DFT results

According to PET-MAD, by classical dynamics, CsCuZrBr6 (P1) (element: Cu, temperature: 600, vacancies: 0) (remark: an upper limit) has a log₁₀ Dtr of Cu in the defect-free crystal at 600 K (uMLIP-MD, value or upper bound) of -6.07 cm²/s and a log₁₀ σ_ion of Cu (value or upper limit, 600 K, perfect crystal, uMLIP-MD) of -2.12 S/cm.